| compound | symmetry | case | functional | maximum dynamically screened moment of a d shell in the paramagnetic state [Bohr magnetons] | largest unscreened (instantaneous) d-shell local moment [Bohr magnetons] | quasiparticle mass enhancement factor m*/m_b |
|---|---|---|---|---|---|---|
| ScNi2Ga | Cmcm | - | PBEsol+DMFT | 0.043 | 1.000 | 1.160 |
| CaFeSi2 | Cmcm | at 10 GPa | PBEsol+DMFT | 0.382 | 1.656 | 1.365 |